Computed values

When a zirconium self-interstitial in ZrSi₂ (zirconium disilicide) in Cmcm, No. 63 is calculated with r²SCAN (remark: not checked against measurements; a lower path may exist), the activation volume of migration along the b axis is 2.5 Å^3 and the Vineyard attempt frequency along b is 80 THz.